Computed values

[WC] IrPtSn4 (No. 123) (remark: doubtful: it includes the strain energy of another functional's geometry): mixing energy relative to PtSn2 and IrSn2 in the Fm-3m structure = -26.74 meV atom⁻¹